First-principles data

the gas-phase dissociative ionization e⁻ + AlBr3(OMe2) → AlBr2(OMe2) + Br⁺ + 2 e⁻ was studied in B2GP-PLYP-D3(BJ)//ωB97X-D3(BJ) (remark: not checked against measurements), where its thermochemical threshold at 0 K equals 16.21 eV.